{"compound": "FeP", "space_group": "Pnma, #62", "system": "fixed FeAs cell", "method": "PBEsol", "total magnetic moment per atom [μB/atom]": 0.00}
{"compound": "MnSe", "space_group": "R-3m, #166", "system": "-1.5% equibiaxial strain in (0001)", "method": "AM05+U", "total magnetic moment per atom [μB/atom]": 0.00}